Simulation summary

Crystal & System & Method & Result \\
\hline
one hafnium atom replacing a host atom 5.2 Å beneath the (100) face of ferromagnetic nickel & - & rev-vdW-DF2 & height of the hafnium atom over the uppermost atoms of the pristine surface -5.13 angstrom; displacement Δr of Hf from its nominal lattice site 0.07 angstrom; distance from the hafnium atom to its nearest nickel neighbor 2.51 angstrom; atoms-in-molecules (AIM) charge of hafnium 1.38 e; change in the total magnetic moment of the slab -3.8 Bohr magnetons; maximum host-atom displacement 0.15 angstrom \\
Hf substituted for one N atom in the top plane of the N-terminated ε-TaN(10$\bar{1}$1) surface & Hf shifts off the site during geometry optimization & rev-vdW-DF2 & height of the hafnium atom over the uppermost atoms of the pristine surface 0.92 angstrom; displacement Δr of Hf from its nominal lattice site 1.57 angstrom; distance from the hafnium atom to its nearest nitrogen neighbor 2.14 angstrom; distance from the hafnium atom to its nearest tantalum neighbor 2.73 angstrom; atoms-in-molecules (AIM) charge of hafnium 0.57 e; maximum host-atom displacement 0.17 angstrom \\